First-principles data

According to r2SCAN meta-GGA, hcp-Ru STGB (11-23)[1-100] with Zr solute (solute swapped for a Ru atom 1.2 Å from the plane of the boundary, one per 0.83 nm² of boundary area) (remark: this method missed its lab check) has a ΔE_seg (bulk Ru substitutional reference, negative = exothermic segregation) of -0.71 eV.